The reaction O-H* + O-AlMe2* → (O)2AlMe* + CH4 (later ligand exchange; following O-H* + AlMe3 → O-AlMe2* + CH4; the grafted Al is bonded to two O and one OH of the surface) on hydroxylated m-HfO2(001) surface with 7.6 nm⁻² of bridging OH (cell area 1.06 nm²) was studied in r2SCAN+rVV10, where its highest occupied level of the slab (before the step, relative to vacuum) equals -6.19 eV, its lowest unoccupied level of the slab (before the step, relative to vacuum) equals -2.39 eV and its change in the cell's outward dipole (at the transition state, from the surface before the step) equals 0.13 e Å. An O atom (bonded to 4 In; 3.19 Å from the defect) at an O vacancy (charge 0; the missing O was bonded to 2 In and 2 Zn; nearest metals Zn at 1.6 Å, Zn at 1.7 Å, In at 2.0 Å, In at 2.3 Å and Ga at 3.3 Å) in a-In–Ga–Zn–O with cation ratio In:Ga:Zn = 5:1:3 was studied in HSE06 on r2SCAN geometries (remark: such values missed their lab check; a learned potential made the glass; the structure isn't a minimum in HSE06), where its quadrupole coupling C_Q of ¹⁷O equals 2.86 MHz. The reaction O-H* + SbCl3 → O-SbCl2* + HCl (first ligand exchange) on α-cristobalite SiO2(101) with 4.9 single silanols per nm² (1.63 nm² cell) was studied in transition-state theory on ωB97M-V//r2SCAN+rVV10 with a CCSD(T) cluster correction (remark: r2SCAN+rVV10 missed its lab check on barriers; the products lie above the transition state), where its log10 of the rate constant of crossing the barrier in s⁻¹ (from the adsorbed state, 300 °C) equals 5.9 and its log10 of the rate constant of crossing the barrier in s⁻¹ (from the adsorbed state, 400 °C) equals 6.7. Within HSE06, the Sn(In)–Zn(In) pair in bixbyite indium oxide (Ia-3) (charge +1, spin 1/2, on the In site with 6 O at a mean 2.19 Å and the In site with 6 O at a mean 2.19 Å, about C1 symmetry, nucleus: Zn with 4 O at 2.01 to 2.15 Å, part of the defect, 2.63 Å from the atom with the most spin) (remark: a lower, rearranged state exists; the isotropic part lacks core polarization) is found to have a principal ⁶⁷Zn hyperfine value (smallest in size) of -16.3 MHz, a principal ⁶⁷Zn hyperfine value (middle in size) of -19.7 MHz and a principal ⁶⁷Zn hyperfine value (largest in size) of -20.4 MHz. Within rev-vdW-DF2, SiH2OCH(CH3)2* dissociation into CH3CH(CH3)O* and SiH2* on the Si/Ti-terminated Ti5Si3(0001) surface (remark: this method missed its lab check; the program warned about an electronic state; the barrier may be too low, as DFT didn't follow the whole path) is found to have an activation barrier from the adsorbed reactant of 0.47 eV. a P vacancy near the interface of Al2O3 on In-terminated InP(001) (8.0 Å into the InP from interface 1, the upper cation-terminated (001) face of InP against Al2O3, at a site bonded to 4 In) was studied in HSE06 (remark: one site in one model; a metastable level; this method missed its lab check), where its transition level above valence band of amorphous Al2O3 (0/-1) equals 2.78 eV and its transition level below conduction band of amorphous Al2O3 (0/-1) equals 2.66 eV. Within r2SCAN, vacancy-mediated migration of Hf in TiB2 (titanium diboride) (P6/mmm) (Ti-site substitutional–vacancy pair, vacancy also on the Ti site) (remark: this method missed its lab check; may not be converged with the cell's size) is found to have an activation energy of diffusion at a fixed vacancy concentration of 6.61 eV. A C atom (bonded to 2 O and C, and to Ta of the surface) of intact adsorbed acetic acid on bare Ta(110) (coverage 0.81 per nm²) was studied in PBEsol ΔSCF on r2SCAN+rVV10 geometries (remark: not checked against measurements; at best metastable, as a reacted form is lower), where its core-level C 1s binding-energy shift (relative to C bonded to 2 O and C in gaseous AcOH, after adding the adsorbate-free surface's work function) equals -3.08 eV. A Zn atom (neighbours O at 1.94, 2.03, 2.08, 2.11 and 2.16 Å; nearest metal Zn at 2.68 Å; 2.79 Å from the defect) at interstitial H (charge +1; as a hydroxyl; nearest metals Zn at 2.2 Å, In at 2.5 Å, In at 2.7 Å, Zn at 2.8 Å and Zn at 2.9 Å) in a-In-Zn-O (cation ratio In:Zn = 1:2) was studied in HSE06 ΔSCF on r2SCAN geometries (remark: not checked against measurements; a learned potential made the glass; without the cell's charged background, about 0.2 eV higher per unit of positive charge), where its core-level Zn 2p binding-energy shift (relative to its element's mean in the defect-free film) equals -0.03 eV. Within rev-vdW-DF2, the reaction H2O* + F* → HF* + OH* on Ir(211) precovered with 12.8 F per nm² (1.09 nm² cell) (remark: this method missed its lab check on clean surfaces' barriers; the layer rearranges into a higher form than its reference, and a lower one may exist) is found to have an activation barrier from the separately adsorbed reactants of 0.67 eV. the gas-phase conversion of SiBr3NH2 to SiBr2(NH2)2 via protonolysis by NH3 with release of HBr was studied in r2SCAN-D4//ωB97X-D3(BJ) (remark: the same calculation in ωB97M-V missed its lab check on activation energies), where its activation enthalpy at 298 K (from separated reactants, singlet path) equals 8.5 kJ/mol. Sn on Ga's site next to a vacancy of As in zinc-blende GaAs (F-43m) (charge +1, spin 1/2, about Cs symmetry, nucleus: Ga with 4 As at 2.45 to 2.47 Å, 4.15 Å from the atom with the most spin) was studied in DD-PBE0 on HSE06 geometries (remark: this charge is never the stable one; the isotropic part lacks core polarization), where its isotropic ⁶⁹Ga hyperfine coupling a equals 142 MHz and its axial ⁶⁹Ga hyperfine coupling b (A∥ = a + 2b) equals 5.40 MHz. P on Si's site next to a vacancy of O in ZrSiO4 (I41/amd) (charge +1, atom: O with 1 P at 1.60 Å and 2 Zr at 2.28 Å, 1.6 Å from the defect) was studied in r2SCAN ΔSCF (remark: such values missed their lab check), where its core-level O 1s binding-energy shift (relative to the perfect crystal) equals 0.61 eV, its initial-state part of the O 1s shift (relative to the perfect crystal) equals 0.87 eV and its final-state (screening) part of the O 1s shift (relative to the perfect crystal) equals -0.26 eV. Within r2SCAN ΔSCF on r2SCAN+rVV10 geometries, a C atom (in C4H10AlO; bonded to H, O and 2 C) of the adsorbed product of the step Ge-H* + AlMe2(OiPr) → Ge-AlMe(OiPr)* + CH4 on Ge(100)-(2×1), with one H on each dimer atom (coverage 0.78 per nm²) (remark: not checked against measurements; the product may have lower forms) is found to have a core-level C 1s binding-energy shift (relative to C bonded to H, O and 2 C in gaseous AlMe2(OiPr)) of -1.04 eV, an initial-state part of the C 1s shift (relative to C bonded to H, O and 2 C in gaseous AlMe2(OiPr)) of 0.33 eV and a final-state (screening) part of the C 1s shift (relative to C bonded to H, O and 2 C in gaseous AlMe2(OiPr)) of -1.37 eV. Within PBE0-D3(BJ)/SMD//B3LYP-D4, the scission of the Si-N bond of SiF3-N(SiH3)2 (a Si3N4 model cluster) by OH⁻ in aqueous solution (1 M etchant, 4 more waters treated explicitly, associative channel) (remark: this method missed its lab check) is found to have a Gibbs energy of the reactant complex relative to the separated reactants (25 °C) of 37.2 kJ/mol, a Gibbs energy of the second transition state relative to the separated reactants (2 H transfers, 25 °C) of 1.5 kJ/mol, a Gibbs energy of the second intermediate relative to the separated reactants (adduct, 25 °C) of -75.1 kJ/mol, a Gibbs energy of the third transition state relative to the separated reactants (Si-N breaks and 2 H transfers, 25 °C) of -1.5 kJ/mol and a Gibbs energy of the product complex relative to the separated reactants (25 °C) of -88.8 kJ/mol. Within r2SCAN+rVV10//rev-vdW-DF2, AlCl dissociation (AlCl* → Al* + Cl*) on RhAl(110), Al/Rh terminated, at a P precoverage of 7.9 per nm² (supercell area of 1.01 nm²) (remark: the same calculation in rev-vdW-DF2 missed its lab check on clean surfaces' barriers; the layer has a lower arrangement that the search missed; the barrier may be too high, as the path starts above the reactants' lowest state; the surface itself rearranges; counts from the reactant's rearranged layer; the top may be too high, as its layer is in a higher form than the reactant's; the search may have missed a lower arrangement of the layer) is found to have an energy of the transition state relative to the gas-phase reactant of -0.30 eV and an energy of the transition state less that on the clean surface, both relative to the gas of 2.21 eV. Within rev-vdW-DF2 with HSE06 band edges, Sc(Al) in InAl3As4 (P-43m) (chemically ordered alloy, elemental reservoirs (Δμi = 0 for all species)) (remark: not checked against measurements) is found to have a formation energy with Fermi level in mid gap of -0.32 eV and a most stable charge with Fermi level in mid gap of 0.00 e. Within LAK with a full core hole on r2SCAN geometries, an O atom (neighbours Ga at 1.86 Å (which has 4 O), Ga at 1.87 Å (4 O), Ga at 1.88 Å (4 O)) in amorphous Ga-Zn oxide (Ga:Zn = 2:1) (defect-free, quenched sample 8, 1 eV broadening, energy scale calibrated to ZnO's measured peak) (remark: such values missed their lab check; a learned potential made the glass) is found to have an onset of the O K-edge absorption (where the cross-section reaches 0.25 Mb) of 533.36 eV, a centroid of the O K-edge absorption (over 528 to 548 eV) of 538.82 eV, a peak energy of the O K-edge absorption (1st of 2 peaks) of 536.6 eV and a peak energy of the O K-edge absorption (2nd of 2 peaks) of 542.4 eV. the surface reaction Pt(CH2CHCH2)2_ads → Pt(CH2CHCH2)_ads + CH2CHCH2_ads over Pt(111) was studied in rev-vdW-DF2 (remark: this method missed its lab check), where its activation barrier from the adsorbed reactant equals 0.52 eV and its energy of the transition state relative to the gas-phase reactant equals -2.74 eV. Cd on Ge's site in Ge4SeS3 (P-1) (an ordered alloy, on the 2i site with 3 S neighbours at a mean 2.44 Å, with chemical potentials relative to the elements of 0 eV for Cd and 0 eV for Ge) was studied in r2SCAN+rVV10 with HSE06 band edges (remark: not checked against measurements), where its formation energy with Fermi level at valence band top (charge 0) equals -0.45 eV and its formation energy with Fermi level in mid gap equals -0.45 eV. Within r2SCAN, Ti(i) in TiSi2 (titanium disilicide) (Cmcm) (remark: not checked against measurements; its lowest form is Ti on Si's site plus Si interstitial; a lower path may exist; uses lower magnetic states in which it wasn't relaxed) is found to have a migration volume (along b) of 3.9 Å³, a Vineyard attempt frequency (along b) of 23 THz and a magnitude of the saddle's imaginary frequency (along b) of 2.4 THz. a perovskite cell of 8 CaTiO3 units with co-substitution of 4 Ca by Ba and 4 Ti by Hf (stress-free P1 structure, one SQS configuration) was studied in PBEsol (remark: not checked against measurements), where its highest zone-center optical phonon (40-atom cell, no LO-TO splitting) equals 823 cm-1. Within rev-vdW-DF2, WOCl4* dissociation into WOCl3* and Cl* on the Si-terminated (112) surface of tetragonal WSi2 with 12.1 preadsorbed O atoms per nm² (supercell area of 1.24 nm²) (remark: this method missed its lab check on clean surfaces' barriers; the barrier may be far too high, as the path may not begin at the reactant's lowest pose; the surface itself rearranges; the layer rearranges into a higher form than its reference, and a lower one may exist; may include a further rebuilding of the surface; a lower path, on which other bonds change too, may exist; it binds differently on the clean surface; the clean surface's value is doubtful) is found to have an energy of the transition state less that on the clean surface, both relative to the gas of 2.20 eV. Within ωB97X-D3(BJ), the gas-phase reaction MoCp2 + B(OH)(OSiH3)2 → MoH(OB(OSiH3)2)Cp2 (second reactant: a molecular model of boron's hydroxyl; surface modeled: silica) is found to have a Hirshfeld charge on the Mo in the product of 0.51 e. The recoil ejection of SiF(NH2) from the surface of HF-modified (3.4 nm⁻²) reconstructed a-Si3N4 surface with NH2 and NH (surface-normal impulse toward the vacuum on all of SiF(NH2), linked to the slab by 2 Si–N bonds, its Si located 2.02 Å below the uppermost atom, 1.16 nm² cell at 0 K) was studied in r2SCAN (remark: not checked against measurements; a learned potential made the glass), where its frozen-atom removal energy (to take neutral SiF(NH2) far away with every atom frozen) equals 8.57 eV. An O atom (bonded to 4 Ga at 1.89 to 2.20 Å) in amorphous In-Ga-Zn oxide (In:Ga:Zn = 1:4:1) (defect-free, quenched sample 7) was studied in HSE06 on r2SCAN geometries (remark: such values missed their lab check; a learned potential made the glass), where its quadrupole coupling C_Q of ¹⁷O equals -3.47 MHz. Au(i) in zinc-blende aluminum phosphide (F-43m) was studied in HSE06 (remark: a lower state may be missing; a charge may not be stable; this method missed its lab check on levels), where its zero phonon line (hole capture at charge 0) equals 2.08 eV, its relaxation energy (hole capture at charge 0) equals 0.40 eV, its mean phonon energy (hole capture at charge 0) equals 29 meV, its classical barrier to nonradiative capture (hole capture at charge 0) equals 1.78 eV, its emission peak if radiative (hole capture at charge 0) equals 1.68 eV and its emission width at 300 K (hole capture at charge 0) equals 0.35 eV. Within harmonic transition-state theory on optB88-vdW//rev-vdW-DF2, the reaction Al(CH3CH(CH2)CH3)3* + RuCl4* → Al(CH3CH(CH2)CH3)3Cl* + RuCl3* on Al-terminated RuAl(100) (remark: the same calculation in rev-vdW-DF2 missed its lab check on barriers; a bond is so stretched that an adsorbate may be little more than its pieces; further bonds break past the saddle) is found to have a log10 of the backward rate constant in s⁻¹ (300 °C, per site at unit coverages) of 5.4. Within DD-r2SCAN + one-dimensional multiphonon theory with HSE06 coupling, Bi(Sn) in rutile tin dioxide (P42/mnm) (spin-polarized, total moment 1 μB at charge state 0 and 0 μB at charge state -1) (remark: from an extrapolated curve; near or past the s-wave limit, so it only shows fast capture; such values missed their lab check badly, and real capture can be far faster) is found to have a direct multiphonon capture cross-section at 300 K (electron capture at charge 0) of 1.9e-13 cm². The Au(Si)–Te(Si) pair in Si (silicon) (charge -1, atom: Au with 3 Si at 2.34 Å and 1 Te at 2.71 Å, part of the defect) was studied in r2SCAN ΔSCF (remark: such values missed their lab check, which had only other elements; the reference defect: the ground state's spin is unsure; one k-point can split like atoms by about 0.3 eV; the frozen core may make Au's shifts too large), where its initial-state part of the Au 4f shift (relative to Au on Si's site at charge -1) equals -0.92 eV. Within HSE06, the Hf(Al)–Zn(Al) pair in AlN (aluminum nitride) (charge +1, spin 1/2, about Cs symmetry, nucleus: Hf with 5 N at 2.02 to 2.94 Å, part of the defect, 4.98 Å from the atom with the most spin) (remark: the isotropic part lacks core polarization) is found to have a principal ¹⁷⁷Hf hyperfine value (smallest in size) of 8.76 MHz, a principal ¹⁷⁷Hf hyperfine value (middle in size) of 8.93 MHz and a principal ¹⁷⁷Hf hyperfine value (largest in size) of 11.8 MHz. Within HSE06 ΔSCF on r2SCAN geometries, an O atom (neighbours Zn at 1.99 Å (which has 4 O), In at 2.13 Å (5 O), In at 2.14 Å (5 O), In at 2.15 Å (5 O); 2.81 Å from the defect) at an O vacancy (charge +2; the missing O was bonded to 3 In and 1 Zn; nearest metals In at 2.0 Å, Zn at 2.2 Å, In at 2.4 Å, In at 2.5 Å and In at 3.5 Å) in amorphous In-Zn oxide (In:Zn = 1:1) (remark: not checked against measurements; a learned potential made the glass; without the cell's charged background, about 0.2 eV higher per unit of positive charge) is found to have a core-level O 1s binding-energy shift (relative to its element's mean in the defect-free film) of 0.93 eV.